Computed values

According to r²SCAN+U, Mn₂Pd₃O₈ (C2/m) has a calculated band gap of 1.12 eV.
According to r²SCAN+rVV10, SnSiTe₃ (P3̄1m) has an elastic constant (C11) of 62.8 GPa, an elastic constant (C12) of 25.8 GPa, an elastic constant (C13) of 11.3 GPa, an elastic constant (C33) of 31.0 GPa, an elastic constant (C44) of 8.0 GPa and an elastic constant (C15) of 4.7 GPa.
According to r2SCAN, Sc₆AsP₂S₃ (C2/m) has an elastic constant (C44) of 93.4 GPa, an elastic constant (C55) of 60.4 GPa, an elastic constant (C66) of 58.2 GPa, an elastic constant (C15) of 17.0 GPa, an elastic constant (C25) of -7.9 GPa and an elastic constant (C35) of -5.2 GPa.
According to r2SCAN, Rh₂AuIn (P4/mmm) has an interband ε2 (3 eV) of 12 and an interband ε2 (5 eV) of 6.2.
At the r²SCAN+rVV10 level, Ca2SnSb4 (P-4m2) shows a mean interband ε2 from 800 to 2500 nm of 13.
At the r²SCAN+U+rVV10 level, SrCa₂MnBr₈ (P2/m) shows an electron mass (along b) of 2.5 m_e, an electron mass (at 9° from [10−1]) of 6.2 m_e and an electron mass (at 6° from [101]) of 11 m_e.
According to r²SCAN+rVV10, FrTl3Br4 (Cmmm) has an energy of formation of -1.15 eV/atom.
At the r2SCAN level, Co₃Zn₄ (I4/mmm) shows a net moment of 0.71 μB/atom.
According to r²SCAN+rVV10, C₂H₂₀CuLi₂N₆O₂₂P₆ (P1̄) has a nearest neighbours (O–H) of 0.97 Å, a nearest neighbours (N–H) of 1.01 Å, a nearest neighbours (C–N) of 1.33 Å, a nearest neighbours (P–O) of 1.48 Å, a nearest neighbours (Li–O) of 1.87 Å and a nearest neighbours (Cu–O) of 1.94 Å.
At the r2SCAN level, praseodymium pentaphosphide (P2₁/m) shows a shear modulus of 36.6 GPa, a Young's modulus of 92.3 GPa, a Poisson ratio of 0.26, a density of 3.73 g/cm³, a hydrostatic bulk modulus of 58.9 GPa and a universal anisotropy index of 0.83.
According to r2SCAN, SrCa₂HgF₈ (Pmmm) has a distance to the next valence band of 0.02 eV.
According to r2SCAN, Zn₂InTaN₄ (Pmn2₁) has a bulk over shear modulus of 2.55, a longitudinal sound speed of 5.63 km/s, a transverse sound speed of 2.85 km/s, a mean sound speed of 3.20 km/s, a Debye temperature of 403 K and a minimum lattice thermal conductivity of 1.1 W/(m K).
At the r²SCAN+rVV10 shifted to the HSE06 gap level, C₈H₁₃NO₂ (P2₁) shows a refractive index at long wavelengths of 1.59, an electronic permittivity of 2.53, a refractive index at 589 nm of 1.60, a birefringence at long wavelengths of 0.135, a birefringence at 589 nm of 0.143 and a Abbe number of 60.
At the r2SCAN level, NbMoSi (P6̄2m) shows a volume of 15.4 Å³/atom.
According to r2SCAN, ScZrNi₂Al₄ (Amm2) has a resistivity times mean free path along worst axis of 93.4 ×10⁻¹⁶ Ω m².
At the r2SCAN level, Mg₂Pd₅Cu (Pbam) shows a nearest neighbours (Pd–Cu) of 2.57 Å and a nearest neighbours (Mg–Pd) of 2.67 Å.